Task: estimate the AM05 result for trigonal Hf2P2Se (P-3m1) (remark: doubtful: it includes the strain energy of another functional's geometry).
Answer: formation energy -0.76 eV/atom

Q: What does GGA-PBEsol give for tetragonal HfTaMo2 (P4/mmm)?
A: The formation energy is -0.08 eV/atom.